Relaxed structures from a DFT study of Sn on Se's site in Ge4SeS3 (P-1)

They can include metastable forms and reference structures, such as a clean host or a free molecule. Learned potentials proposed many of the starting structures, and made any amorphous part.

A periodic cell (Ge32S24Se7Sn), relaxed in r2SCAN+rVV10 with forces of up to 0.18 eV/Å left:
64
Lattice="2.3529 -11.3034 -0.0003 -11.5463 -0.0593 -0.0006 -3.515 2.8268 -10.6645" pbc="T T T"
Ge -1.244 -7.344 -9.723
Ge -8.022 -1.763 -9.468
Ge -10.292 -4.637 -9.388
Ge -4.59 -4.623 -9.367
Ge -2.203 -1.848 -9.408
Ge -11.521 1.044 -9.365
Ge -5.729 1.044 -9.412
Ge -7.088 -7.43 -9.349
S -12.758 -5.006 -9.286
S -3.565 -7.823 -9.205
S -10.39 -2.209 -9.12
S -4.598 -2.213 -9.09
S -13.855 0.469 -9.064
S -8.103 0.648 -9.108
S -7.002 -5.006 -9.049
S -9.468 -7.92 -8.894
Sn -11.87 -7.908 -7.248
S -5.213 0.66 -7.055
S -4.002 -5.04 -7.04
Se -7.506 -2.11 -6.965
S -10.959 0.602 -7.028
Se -6.352 -7.795 -6.919
Ge -3.823 -7.435 -6.855
S -9.834 -4.837 -6.926
Ge -1.591 -4.803 -6.905
Se -1.693 -2.27 -6.926
Ge -7.461 -4.603 -6.676
Ge -10.748 -1.815 -6.724
Ge -5.022 -1.708 -6.731
Ge -2.827 0.851 -6.704
Ge -8.595 0.976 -6.725
Ge -9.784 -7.032 -5.921
Ge -9.898 -9.517 -4.037
Ge -4.171 -9.523 -4.01
Ge -5.257 -3.886 -3.981
Ge -11.077 -3.799 -3.963
Ge -8.855 -1.118 -3.986
Ge -3.105 -1.083 -4.04
Ge -7.615 -6.728 -3.921
Ge -1.981 -6.67 -3.947
Se -5.052 -6.415 -3.756
Se -12.136 -0.733 -3.823
Se -6.352 -0.738 -3.772
S -7.55 -9.143 -3.684
S -1.794 -9.093 -3.749
Se -10.967 -6.324 -3.684
S -2.904 -3.49 -3.664
S -8.705 -3.508 -3.643
S 1.118 -9.133 -1.676
S -4.616 -9.189 -1.619
S -2.263 -6.306 -1.574
S -5.767 -3.53 -1.614
S -0.016 -3.443 -1.603
S -9.299 -0.667 -1.621
S -3.484 -0.633 -1.646
S -8.002 -6.366 -1.51
Ge -1.288 -9.52 -1.385
Ge -7.025 -9.573 -1.321
Ge -4.648 -6.77 -1.253
Ge -8.145 -3.926 -1.267
Ge -2.395 -3.869 -1.305
Ge -11.679 -1.075 -1.31
Ge -5.847 -1.1 -1.272
Ge -10.34 -6.82 -1.094

A periodic cell (Ge32S24Se7Sn, charge +1, atomic moments summing to 0.7 μB), relaxed in r2SCAN+rVV10 with forces of up to 0.15 eV/Å left:
64
Lattice="2.3529 -11.3034 -0.0003 -11.5463 -0.0593 -0.0006 -3.515 2.8268 -10.6645" pbc="T T T"
Ge -1.293 -7.266 -9.818
Ge -7.038 -7.409 -9.383
Ge -4.584 -4.599 -9.367
Ge -13.727 -1.955 -9.425
Ge -7.98 -1.776 -9.444
Ge -11.451 0.949 -9.418
Ge -5.69 1.066 -9.4
S -12.743 -4.983 -9.263
Ge -10.246 -4.687 -9.297
S -9.432 -7.985 -9.054
S -3.545 -7.807 -9.139
S -10.347 -2.268 -9.103
S -4.578 -2.195 -9.099
S -13.8 0.423 -9.12
S -8.067 0.641 -9.104
S -6.996 -4.984 -9.049
Sn -11.618 -7.97 -7.457
S -10.942 0.592 -7.051
S -5.113 0.699 -7.064
S -4.029 -5.005 -7.028
Se -7.455 -2.092 -6.951
Se -6.418 -7.791 -6.931
Ge -1.615 -4.801 -6.875
Se -1.678 -2.276 -6.932
Ge -3.895 -7.396 -6.768
S -9.744 -4.839 -6.835
Ge -2.705 0.834 -6.767
Ge -7.352 -4.582 -6.663
Ge -10.732 -1.818 -6.722
Ge -4.96 -1.675 -6.739
Ge -8.579 0.978 -6.739
Ge -9.842 -6.948 -5.74
Ge -9.892 -9.544 -3.983
Ge -4.195 -9.527 -4.002
Ge -2.099 -6.681 -3.951
Ge -11.127 -3.752 -3.976
Ge -5.318 -3.848 -3.984
Ge -8.852 -1.106 -4.011
Ge -3.119 -1.056 -4.027
Ge -7.635 -6.844 -3.939
Se -5.138 -6.401 -3.756
Se -12.131 -0.742 -3.797
Se -6.346 -0.738 -3.776
S -1.829 -9.075 -3.736
Se -11.089 -6.291 -3.677
S -8.741 -3.505 -3.677
S -2.957 -3.468 -3.678
S -7.552 -9.197 -3.624
S -4.611 -9.202 -1.594
S 1.084 -9.106 -1.624
S -8.088 -6.349 -1.624
S -2.348 -6.285 -1.578
S -5.807 -3.529 -1.622
S -0.052 -3.458 -1.612
S -9.262 -0.721 -1.623
S -3.492 -0.612 -1.637
Ge -1.336 -9.511 -1.364
Ge -8.196 -3.905 -1.318
Ge -2.455 -3.838 -1.315
Ge -11.645 -1.107 -1.294
Ge -5.859 -1.102 -1.276
Ge -6.974 -9.652 -1.218
Ge -4.711 -6.774 -1.224
Ge -10.401 -6.781 -1.106

A periodic cell (Ge32S24Se7Sn, charge +3, atomic moments summing to 0.6 μB), relaxed in r2SCAN+rVV10 with forces of up to 0.21 eV/Å left:
64
Lattice="2.3529 -11.3034 -0.0003 -11.5463 -0.0593 -0.0006 -3.515 2.8268 -10.6645" pbc="T T T"
Ge -1.371 -7.205 -9.945
Ge -6.921 -7.376 -9.434
Ge -4.611 -4.568 -9.398
Ge -2.213 -1.893 -9.445
Ge -7.966 -1.801 -9.435
Ge -11.36 0.871 -9.443
Ge -5.647 1.05 -9.42
S -9.332 -8.02 -9.2
S -12.746 -4.966 -9.188
Ge -10.242 -4.719 -9.23
S -13.758 0.452 -9.181
S -3.515 -7.827 -9.12
S -7.007 -4.966 -9.07
S -10.337 -2.317 -9.077
S -4.602 -2.165 -9.112
S -8.025 0.626 -9.117
Sn -11.335 -7.935 -7.576
S -10.894 0.582 -7.07
S -5.013 0.687 -7.059
Se -6.436 -7.788 -6.968
S -4.079 -4.972 -7.044
Se -1.723 -2.193 -6.932
Se -7.453 -2.092 -6.943
Ge -1.698 -4.739 -6.801
Ge -2.65 0.812 -6.846
Ge -8.53 0.982 -6.765
Ge -3.923 -7.36 -6.731
S -9.689 -4.88 -6.741
Ge -7.281 -4.583 -6.669
Ge -10.736 -1.814 -6.715
Ge -4.953 -1.719 -6.741
Ge -9.724 -6.914 -5.561
Ge -4.159 -9.536 -4.024
Ge -2.128 -6.719 -3.958
Ge -5.419 -3.795 -4
Ge -11.159 -3.726 -3.992
Ge -8.84 -1.107 -4.047
Ge -3.145 -1.035 -4.017
Ge -9.88 -9.566 -3.878
Ge -7.677 -6.967 -3.836
Se -5.304 -6.385 -3.796
Se -12.142 -0.741 -3.769
Se -6.335 -0.737 -3.783
S -1.793 -9.085 -3.71
Se -11.151 -6.28 -3.657
S -8.765 -3.51 -3.696
S -3.034 -3.452 -3.724
S -7.533 -9.25 -3.563
S -8.171 -6.32 -1.653
S -4.59 -9.198 -1.608
S -2.446 -6.266 -1.607
S -5.846 -3.515 -1.633
S -0.1 -3.458 -1.628
S -9.233 -0.778 -1.64
S -3.506 -0.624 -1.641
S 1.091 -9.101 -1.502
Ge -8.233 -3.845 -1.352
Ge -2.535 -3.814 -1.358
Ge -1.378 -9.539 -1.325
Ge -11.613 -1.132 -1.285
Ge -5.874 -1.096 -1.274
Ge -4.784 -6.778 -1.224
Ge -6.887 -9.736 -1.115
Ge 1.069 -6.667 -1.099

A periodic cell (Ge32S24Se7Sn, charge +2), relaxed in r2SCAN+rVV10 with forces of up to 0.11 eV/Å left:
64
Lattice="2.3529 -11.3034 -0.0003 -11.5463 -0.0593 -0.0006 -3.515 2.8268 -10.6645" pbc="T T T"
Ge -1.417 -7.454 -10.185
Ge -6.933 -7.393 -9.355
Ge -4.549 -4.535 -9.415
Ge -8.061 -1.808 -9.411
Ge -2.264 -1.818 -9.396
Ge -5.79 0.985 -9.444
S -3.605 -7.873 -9.271
Ge -11.46 1.059 -9.287
Ge -10.192 -4.693 -9.239
S -13.868 0.547 -9.179
S -4.655 -2.135 -9.089
S -8.146 0.611 -9.081
S -6.907 -4.992 -9.033
S -10.425 -2.267 -9.037
S -9.361 -7.845 -8.843
S -12.548 -5.324 -8.803
Sn -0.52 -7.394 -7.217
S -5.228 0.686 -7.059
S -4.032 -4.962 -7.024
Ge -2.942 1.132 -6.952
Se -6.228 -7.79 -6.897
Ge -3.71 -7.349 -6.919
S -9.609 -4.935 -6.864
Se -7.516 -2.113 -6.905
Se -1.785 -2.025 -6.871
S -10.928 0.599 -6.949
Ge -10.776 -1.804 -6.673
Ge -5.035 -1.715 -6.708
Ge -8.537 0.966 -6.699
Ge -7.254 -4.598 -6.624
Ge -1.769 -4.508 -6.471
Ge -9.496 -7.248 -6.411
Ge -9.877 -9.581 -3.979
Ge -4.18 -9.528 -3.971
Ge -11.038 -3.922 -3.967
Ge -8.842 -1.179 -3.977
Ge -3.117 -1.072 -3.983
Ge -7.677 -6.774 -3.859
Ge -1.975 -6.701 -3.851
Ge -5.328 -3.883 -3.947
S -1.795 -9.108 -3.691
Se -10.966 -6.446 -3.679
Se -5.153 -6.406 -3.707
S -2.938 -3.483 -3.681
Se -12.132 -0.786 -3.731
Se -6.354 -0.744 -3.738
S -7.538 -9.196 -3.621
S -8.683 -3.571 -3.619
S -4.631 -9.199 -1.577
S 1.088 -9.13 -1.559
S -5.779 -3.546 -1.572
S -0.014 -3.506 -1.579
S -9.243 -0.738 -1.593
S -3.515 -0.665 -1.611
S -8.072 -6.386 -1.483
S -2.309 -6.312 -1.497
Ge -6.997 -9.628 -1.3
Ge -1.363 -9.571 -1.334
Ge -2.423 -3.88 -1.3
Ge -11.582 -1.186 -1.313
Ge -4.71 -6.763 -1.207
Ge -10.459 -6.737 -1.2
Ge -8.157 -3.946 -1.248
Ge -5.884 -1.129 -1.237

A periodic cell (Ge32S24Se7Sn, charge +2), relaxed in r2SCAN+rVV10 with forces of up to 0.13 eV/Å left:
64
Lattice="2.3529 -11.3034 -0.0003 -11.5463 -0.0593 -0.0006 -3.515 2.8268 -10.6645" pbc="T T T"
Ge -12.788 -7.343 -10.085
Ge -6.812 -7.417 -9.471
Ge -10.359 -4.58 -9.355
Ge -8.048 -1.786 -9.444
Ge -2.295 -1.751 -9.39
Ge -5.629 1 -9.41
S -3.404 -7.855 -9.253
Ge -4.651 -4.555 -9.35
Ge -11.374 1.013 -9.291
S -12.799 -5.002 -9.209
S -10.454 -2.152 -9.112
S -4.681 -2.133 -9.064
S -13.82 0.615 -9.095
S -8.027 0.632 -9.138
S -9.167 -7.865 -9.002
S -7.013 -5.022 -9.042
Se -6.05 -7.867 -7.008
S -4.074 -5.008 -7.036
S -9.976 -4.892 -6.974
S -10.844 0.636 -6.96
S -5.133 0.694 -7.002
Ge -3.576 -7.384 -6.878
Se -1.787 -2.155 -6.903
Se -7.594 -2.1 -6.941
Ge -1.703 -4.744 -6.826
Ge -2.794 0.634 -6.751
Ge -8.394 0.917 -6.771
Ge -8.909 -7.052 -6.727
Ge -7.526 -4.7 -6.673
Ge -10.766 -1.793 -6.74
Ge -5.115 -1.742 -6.693
Sn -11.135 -8.232 -5.778
Ge -11.107 -3.895 -4.065
Ge -4.201 -9.512 -3.997
Ge -5.443 -3.838 -3.982
Ge -8.848 -1.159 -4.029
Ge -3.211 -1.049 -3.955
Ge -7.838 -6.739 -3.851
Ge -9.767 -9.656 -3.784
Ge -2.184 -6.622 -3.831
Se -12.159 -0.771 -3.768
Se -6.348 -0.729 -3.758
S -7.529 -9.179 -3.655
Se -5.335 -6.379 -3.746
S -8.743 -3.569 -3.682
S -3.049 -3.445 -3.681
S -1.865 -9.044 -3.629
Se -11.185 -6.425 -3.629
S -0.088 -3.492 -1.661
S -4.64 -9.16 -1.605
S -5.863 -3.51 -1.599
S -9.235 -0.751 -1.63
S -3.533 -0.632 -1.594
S 1.134 -9.141 -1.532
S -8.151 -6.312 -1.491
S -2.487 -6.222 -1.502
Ge -6.953 -9.646 -1.29
Ge -1.378 -9.55 -1.268
Ge -8.253 -3.867 -1.288
Ge -2.526 -3.791 -1.318
Ge -11.584 -1.19 -1.284
Ge -4.852 -6.711 -1.219
Ge -5.912 -1.098 -1.241
Ge 1.092 -6.683 -0.987

A periodic cell (Ge32S24Se7Sn, charge +1, atomic moments summing to 0.6 μB), relaxed in r2SCAN+rVV10:
64
Lattice="2.3529 -11.3034 -0.0003 -11.5463 -0.0593 -0.0006 -3.515 2.8268 -10.6645" pbc="T T T"
Ge -1.279 -7.314 -9.856
Ge -6.889 -7.43 -9.355
Ge -10.28 -4.614 -9.385
Ge -4.557 -4.598 -9.379
Ge -8.032 -1.787 -9.426
Ge -2.22 -1.807 -9.37
Ge -5.732 0.996 -9.421
S -3.552 -7.855 -9.256
Ge -11.454 1.03 -9.251
S -12.727 -4.976 -9.227
S -10.4 -2.202 -9.067
S -8.1 0.63 -9.07
S -6.93 -5.024 -9.032
S -4.605 -2.198 -9.047
S -13.84 0.547 -8.993
S -9.277 -7.866 -8.892
Sn -0.544 -7.692 -7.14
S -3.949 -5.066 -7.028
S -9.771 -4.94 -6.973
S -5.244 0.611 -7.022
Se -6.221 -7.808 -6.89
Ge -3.69 -7.444 -6.908
Ge -1.593 -4.778 -6.881
Se -1.704 -2.235 -6.864
Se -7.527 -2.143 -6.921
S -10.914 0.595 -6.929
Ge -7.418 -4.642 -6.657
Ge -10.739 -1.826 -6.674
Ge -5.049 -1.77 -6.678
Ge -2.937 0.943 -6.699
Ge -8.52 0.966 -6.678
Ge -9.542 -7.275 -6.491
Ge -9.913 -9.533 -3.963
Ge -4.189 -9.51 -3.965
Ge -8.855 -1.135 -3.957
Ge -3.096 -1.075 -3.973
Ge -7.697 -6.736 -3.895
Ge -1.982 -6.658 -3.867
Ge -11.08 -3.872 -3.943
Ge -5.309 -3.869 -3.936
S -1.816 -9.077 -3.683
Se -10.977 -6.398 -3.71
Se -5.158 -6.392 -3.71
Se -12.132 -0.752 -3.721
Se -6.353 -0.729 -3.726
S -7.567 -9.155 -3.606
S -8.713 -3.525 -3.625
S -2.941 -3.475 -3.642
S -4.65 -9.18 -1.579
S 1.09 -9.105 -1.574
S -5.794 -3.522 -1.57
S -0.023 -3.463 -1.558
S -9.259 -0.701 -1.574
S -3.508 -0.631 -1.607
S -8.086 -6.34 -1.515
S -2.318 -6.286 -1.513
Ge -7.021 -9.605 -1.281
Ge -1.323 -9.526 -1.323
Ge -8.183 -3.914 -1.254
Ge -2.425 -3.851 -1.279
Ge -11.619 -1.121 -1.258
Ge -10.472 -6.73 -1.213
Ge -4.711 -6.749 -1.216
Ge -5.874 -1.102 -1.227

A periodic cell (Ge72S54Se17Sn, charge +1, atomic moments summing to 0.7 μB), relaxed in r2SCAN+rVV10:
144
Lattice="6.8548 8.5378 -10.6638 6.9353 8.5062 10.6651 10.3842 -8.4173 -10.6642" pbc="T T T"
Sn 17.752 0.811 -17.748
Ge 14.684 1.175 -17.584
Ge 14.241 -0.901 -14.627
Ge 13.094 4.748 -14.617
Ge 18.846 4.796 -14.625
Ge 16.417 1.905 -14.522
Se 14.388 -3.422 -14.38
Se 13.223 2.225 -14.4
Se 18.945 2.255 -14.4
S 16.61 -0.509 -14.316
S 15.461 5.098 -14.311
S 21.218 5.15 -14.311
S 11.454 -3.382 -12.258
S 13.75 -0.575 -12.271
S 12.591 5.064 -12.252
S 18.36 5.101 -12.266
S 10.306 2.248 -12.224
S 16.059 2.28 -12.187
Ge 11.36 -0.961 -11.975
Ge 15.967 4.716 -11.95
Ge 13.673 1.843 -11.907
Ge 10.202 4.671 -11.945
Ge 12.539 7.482 -11.887
Ge 18.298 7.52 -11.91
Ge 10.368 -7.166 -9.761
Ge 12.859 -4.454 -9.431
Ge 9.329 -1.697 -9.411
Ge 15.109 -1.613 -9.43
Ge 11.638 1.14 -9.356
Ge 17.401 1.185 -9.364
Ge 8.133 4.004 -9.389
Ge 13.897 4.015 -9.419
Ge 19.665 4.013 -9.431
Ge 22 6.814 -9.407
S 10.411 -4.806 -9.251
Ge 10.449 6.803 -9.255
Ge 16.248 6.834 -9.343
S 21.854 9.293 -9.249
S 12.732 -2.062 -9.111
S 9.257 0.71 -9.058
S 15.018 0.789 -9.063
S 11.527 3.563 -9.072
S 17.295 3.601 -9.089
S 19.625 6.437 -9.09
S 13.857 6.433 -9.045
S 10.351 9.23 -8.96
S 16.165 9.256 -9.038
S 8.07 6.413 -8.928
S 7.631 -4.995 -7.047
S 6.392 0.689 -7.005
S 12.152 0.713 -7
S 5.117 6.315 -7.018
S 16.789 6.417 -6.994
Ge 9.994 -4.697 -6.9
Se 9.832 -2.152 -6.914
Se 8.631 3.536 -6.922
Se 14.384 3.624 -6.934
Se 20.138 3.623 -6.94
S 11.001 6.364 -6.939
Se 13.241 9.272 -6.914
Se 19.106 9.286 -6.919
Ge 6.538 -1.706 -6.708
Ge 12.333 -1.693 -6.726
Ge 8.765 1.03 -6.698
Ge 14.519 1.102 -6.693
Ge 5.309 3.932 -6.723
Ge 11.138 3.943 -6.7
Ge 16.9 4.007 -6.717
Ge 13.377 6.739 -6.677
Ge 19.169 6.748 -6.71
Ge 15.74 9.676 -6.68
Ge 9.96 9.822 -6.635
Ge 7.44 6.608 -6.545
Ge 10.799 1.892 -3.973
Ge 16.607 1.93 -3.977
Ge 13.026 4.679 -3.964
Ge 9.651 7.534 -3.974
Ge 15.413 7.596 -3.973
Ge 11.866 10.312 -3.963
Ge 8.455 -1.031 -3.932
Ge 14.224 -0.981 -3.948
Ge 5.054 1.856 -3.945
Ge 7.26 4.62 -3.944
Ge 18.815 4.704 -3.944
Ge 17.638 10.36 -3.927
Ge 14.247 13.244 -3.948
Se 15.542 5.069 -3.764
Se 5.195 -0.662 -3.714
Se 10.963 -0.631 -3.731
Se 16.74 -0.586 -3.709
S 13.173 2.272 -3.692
Se 9.773 5.012 -3.731
S 12.02 7.917 -3.666
S 17.781 7.957 -3.664
Se 14.378 10.719 -3.719
S 7.418 2.208 -3.637
S 18.964 2.295 -3.632
S 16.613 13.595 -3.643
S 2.287 -0.637 -1.56
S 8.059 -0.625 -1.56
S 13.815 -0.557 -1.592
S 4.543 2.183 -1.568
S 10.33 2.211 -1.6
S 16.061 2.291 -1.619
S 6.863 5.042 -1.558
S 12.631 5.081 -1.592
S 9.162 7.855 -1.606
S 14.926 7.898 -1.603
S 11.455 10.729 -1.593
S 13.749 13.57 -1.572
Ge 2.171 1.768 -1.299
Ge 7.949 1.797 -1.289
Ge 13.662 1.866 -1.341
Ge 16.007 4.725 -1.28
Ge 6.777 7.459 -1.294
Ge 12.536 7.503 -1.309
Ge 11.356 13.148 -1.294
Ge 4.496 4.61 -1.233
Ge 10.259 4.63 -1.25
Ge 9.095 10.266 -1.247
Ge 14.873 10.31 -1.222
Ge 13.713 15.982 -1.241
Ge 10.489 6.798 1.249
Ge 5.873 1.128 1.284
Ge 11.677 1.158 1.262
Ge 8.22 3.943 1.305
Ge 13.963 3.989 1.259
Ge 12.812 9.616 1.306
S 5.828 3.549 1.612
S 11.598 3.57 1.613
S 8.116 6.364 1.577
S 13.886 6.382 1.585
S 10.422 9.212 1.596
S 12.694 12.035 1.582
S 2.983 3.605 3.645
S 8.731 3.54 3.669
Se 5.214 6.419 3.725
Se 10.967 6.417 3.739
S 7.555 9.176 3.654
Ge 7.72 6.779 3.939
Ge 5.352 3.917 3.967
Ge 11.095 3.899 3.982
Ge 9.921 9.528 3.959
Ge 9.626 7.458 6.726

A periodic cell (Ge72S54Se17Sn, charge -2), relaxed in r2SCAN+rVV10:
144
Lattice="6.8548 8.5378 -10.6638 6.9353 8.5062 10.6651 10.3842 -8.4173 -10.6642" pbc="T T T"
Ge 14.657 1.105 -17.503
Ge 16.706 1.678 -15.166
Ge 14.29 -0.909 -14.616
Ge 13.104 4.715 -14.616
Ge 18.857 4.745 -14.611
Se 13.259 2.211 -14.365
S 15.448 5.082 -14.291
S 21.234 5.138 -14.322
S 11.481 -3.414 -12.259
S 13.797 -0.606 -12.25
S 10.309 2.233 -12.242
S 16.088 2.255 -12.177
S 12.585 5.051 -12.24
S 18.375 5.061 -12.245
Ge 11.408 -0.987 -11.972
Ge 13.787 1.84 -11.865
Ge 10.202 4.648 -11.948
Ge 15.972 4.595 -11.911
Ge 12.527 7.465 -11.891
Ge 18.294 7.472 -11.913
Ge 10.459 -7.325 -9.444
Ge 12.833 -4.498 -9.376
Ge 9.356 -1.725 -9.406
Ge 15.093 -1.64 -9.434
Ge 11.646 1.132 -9.375
Ge 17.359 1.201 -9.433
Ge 8.165 3.927 -9.416
Ge 13.897 3.995 -9.443
Ge 19.656 4.021 -9.434
Ge 16.223 6.808 -9.386
Ge 21.976 6.822 -9.395
Ge 10.445 6.789 -9.33
S 10.43 -4.882 -9.16
S 21.847 9.256 -9.194
S 12.723 -2.073 -9.095
S 9.265 0.695 -9.092
S 14.994 0.767 -9.062
S 11.529 3.559 -9.079
S 17.287 3.607 -9.072
S 13.83 6.407 -9.074
S 19.584 6.433 -9.09
S 16.152 9.233 -9.11
S 8.07 6.323 -9.034
S 10.412 9.216 -9.043
S 7.642 -5.034 -7.037
S 6.416 0.652 -7.012
S 12.16 0.718 -7.004
S 5.123 6.297 -7.038
S 10.968 6.371 -6.982
S 16.735 6.4 -7.011
Se 9.815 -2.105 -6.926
Se 8.64 3.494 -6.934
Se 14.388 3.601 -6.944
Se 13.289 9.24 -6.939
Se 19 9.271 -6.933
Ge 10.007 -4.693 -6.798
Sn 7.434 9.211 -6.847
Ge 6.551 -1.743 -6.717
Ge 12.306 -1.692 -6.72
Ge 8.805 0.984 -6.72
Ge 14.528 1.079 -6.692
Ge 5.322 3.94 -6.728
Ge 11.125 3.954 -6.709
Ge 16.888 4 -6.702
Ge 7.501 6.567 -6.661
Ge 13.353 6.725 -6.7
Ge 19.11 6.758 -6.71
Ge 15.792 9.607 -6.742
Ge 10.038 9.688 -6.676
Ge 14.237 -1.006 -3.958
Ge 5.057 1.847 -3.952
Ge 10.796 1.869 -3.971
Ge 16.598 1.911 -3.996
Ge 7.257 4.625 -3.983
Ge 13.041 4.653 -3.979
Ge 9.624 7.55 -3.974
Ge 15.435 7.59 -3.974
Ge 11.859 10.32 -3.998
Ge 8.438 -1.074 -3.935
Ge 18.828 4.666 -3.95
Ge 17.699 10.353 -3.945
Ge 14.245 13.21 -3.95
Se 9.77 5.016 -3.752
Se 15.554 5.054 -3.754
Se 5.186 -0.682 -3.719
Se 10.951 -0.66 -3.733
S 7.426 2.191 -3.666
S 13.171 2.246 -3.685
Se 4.009 4.967 -3.724
S 6.281 7.762 -3.692
S 12.001 7.912 -3.687
S 17.808 7.938 -3.661
Se 8.702 10.651 -3.729
Se 14.403 10.69 -3.739
S 18.956 2.266 -3.638
S 16.614 13.584 -3.644
S 2.267 -0.652 -1.552
S 8.041 -0.628 -1.569
S 13.809 -0.595 -1.602
S 4.576 2.159 -1.584
S 10.33 2.199 -1.606
S 16.078 2.246 -1.642
S 6.872 5.027 -1.575
S 12.633 5.064 -1.613
S 9.148 7.855 -1.596
S 14.924 7.881 -1.612
S 11.465 10.704 -1.578
S 13.758 13.52 -1.583
Ge 2.164 1.763 -1.252
Ge 7.931 1.793 -1.312
Ge 13.703 1.837 -1.325
Ge 10.256 4.613 -1.269
Ge 16.033 4.653 -1.265
Ge 6.751 7.467 -1.332
Ge 12.534 7.492 -1.335
Ge 14.866 10.307 -1.261
Ge 11.375 13.114 -1.295
Ge 4.516 4.572 -1.235
Ge 9.076 10.271 -1.236
Ge 13.689 15.959 -1.197
Ge 5.922 1.077 1.245
Ge 10.483 6.778 1.244
Ge 11.683 1.105 1.251
Ge 8.223 3.918 1.3
Ge 14.011 3.928 1.284
Ge 12.813 9.588 1.298
S 5.846 3.51 1.59
S 11.629 3.532 1.584
S 8.115 6.342 1.587
S 13.907 6.34 1.583
S 10.422 9.19 1.59
S 12.711 11.997 1.582
S 2.977 3.551 3.645
S 7.55 9.161 3.631
S 8.769 3.487 3.653
Se 5.206 6.388 3.718
Se 10.978 6.38 3.727
Se 9.76 12.019 3.715
Ge 5.318 3.86 3.948
Ge 11.129 3.85 3.953
Ge 7.702 6.775 3.95
Ge 9.907 9.504 3.954
Ge 9.613 7.447 6.741
Se 6.357 7.812 6.953

A periodic cell (Ge72S54Se17Sn, charge +2), relaxed in r2SCAN+rVV10:
144
Lattice="6.8548 8.5378 -10.6638 6.9353 8.5062 10.6651 10.3842 -8.4173 -10.6642" pbc="T T T"
Ge 14.589 1.198 -17.39
Ge 14.22 -0.951 -14.614
Ge 16.291 1.859 -14.597
Ge 13.074 4.723 -14.618
Ge 18.796 4.963 -14.563
S 16.599 -0.522 -14.357
Se 13.22 2.182 -14.386
Se 18.828 2.377 -14.31
S 15.452 5.086 -14.316
S 21.189 5.185 -14.273
S 10.292 2.18 -12.274
S 12.577 5.018 -12.25
S 11.483 -3.436 -12.222
S 13.771 -0.62 -12.237
S 16.061 2.263 -12.234
S 18.332 5.108 -12.207
Ge 10.191 4.605 -11.966
Ge 15.926 4.701 -11.951
Ge 11.381 -1.017 -11.949
Ge 13.686 1.792 -11.876
Ge 12.529 7.437 -11.892
Ge 18.28 7.525 -11.853
Ge 10.286 -7.068 -9.879
Ge 9.345 -1.728 -9.394
Ge 15.132 -1.641 -9.389
Ge 8.191 3.789 -9.41
Ge 13.913 4 -9.404
Ge 19.694 4.04 -9.377
Ge 10.524 6.656 -9.38
Ge 22.057 6.856 -9.363
Ge 12.86 -4.515 -9.271
Ge 11.668 1.103 -9.348
Ge 17.428 1.191 -9.321
Ge 16.246 6.824 -9.327
S 10.403 -4.785 -9.166
S 9.283 0.67 -9.065
S 15.045 0.777 -9.055
S 11.538 3.522 -9.071
S 17.309 3.605 -9.055
S 8.162 6.172 -9.105
S 13.86 6.423 -9.056
S 19.662 6.452 -9.061
S 10.184 9.028 -9.065
S 21.898 9.296 -9.099
S 12.759 -2.115 -9.027
S 16.104 9.242 -9.038
Sn 8.102 9.102 -7.481
S 7.566 -4.957 -6.992
S 6.405 0.664 -6.975
S 12.169 0.716 -6.986
S 10.989 6.302 -6.997
S 5.311 6.372 -7.03
S 16.791 6.405 -6.972
Se 9.825 -2.143 -6.89
Se 8.653 3.476 -6.925
Se 14.393 3.622 -6.916
Se 13.113 9.25 -6.889
Se 19.026 9.288 -6.905
Ge 9.949 -4.68 -6.777
Ge 7.724 6.536 -6.761
Ge 6.535 -1.729 -6.687
Ge 8.797 0.972 -6.694
Ge 14.539 1.097 -6.684
Ge 11.156 3.905 -6.696
Ge 5.395 3.973 -6.716
Ge 16.908 4.005 -6.688
Ge 13.343 6.709 -6.692
Ge 19.169 6.754 -6.688
Ge 15.643 9.664 -6.677
Ge 12.324 -1.675 -6.649
Ge 9.782 10.207 -5.675
Ge 7.252 4.614 -3.96
Ge 15.435 7.527 -3.964
Ge 17.651 10.266 -3.971
Ge 14.218 13.255 -3.957
Ge 8.458 -1.037 -3.945
Ge 14.233 -0.947 -3.914
Ge 5.056 1.826 -3.938
Ge 10.815 1.895 -3.926
Ge 16.644 1.888 -3.908
Ge 13.06 4.633 -3.944
Ge 18.827 4.638 -3.918
Ge 9.643 7.504 -3.918
Ge 11.922 10.18 -3.913
Se 14.34 10.695 -3.768
Se 5.214 -0.703 -3.726
Se 10.969 -0.631 -3.694
Se 4.013 4.947 -3.701
Se 9.774 5.007 -3.713
Se 15.567 5.006 -3.716
S 17.807 7.878 -3.657
S 16.596 13.547 -3.669
S 7.418 2.211 -3.625
S 13.192 2.243 -3.62
S 18.987 2.239 -3.585
S 12.032 7.856 -3.637
S 2.325 -0.719 -1.595
S 8.058 -0.645 -1.573
S 10.313 2.205 -1.552
S 6.845 5.047 -1.573
S 12.643 5.048 -1.569
S 9.146 7.844 -1.571
S 14.95 7.85 -1.584
S 11.444 10.711 -1.649
S 13.739 13.518 -1.57
S 13.813 -0.572 -1.544
S 4.571 2.14 -1.544
S 16.067 2.263 -1.507
Ge 7.924 1.773 -1.27
Ge 6.719 7.466 -1.314
Ge 11.344 13.16 -1.274
Ge 2.23 1.668 -1.243
Ge 13.636 1.831 -1.248
Ge 4.486 4.575 -1.216
Ge 10.26 4.618 -1.212
Ge 16.034 4.72 -1.213
Ge 12.581 7.451 -1.233
Ge 14.869 10.252 -1.219
Ge 13.75 15.914 -1.21
Ge 9.14 10.202 -1.114
Ge 5.723 1.119 1.334
Ge 11.618 1.156 1.27
Ge 8.172 3.935 1.313
Ge 13.952 3.969 1.316
Ge 10.483 6.778 1.256
Ge 12.834 9.583 1.344
S 11.566 3.567 1.615
S 8.109 6.368 1.591
S 13.89 6.374 1.603
S 10.437 9.209 1.575
S 12.723 11.992 1.589
S 5.76 3.544 1.656
S 8.691 3.53 3.672
Se 10.963 6.405 3.746
S 7.587 9.195 3.686
Se 5.253 6.438 3.765
Se 9.814 12.079 3.757
S 3.04 3.718 3.893
Ge 5.432 3.944 4.029
Ge 11.072 3.877 3.985
Ge 7.753 6.798 3.957
Ge 9.961 9.55 3.953
Ge 9.647 7.419 6.682
Se 6.368 7.796 6.992
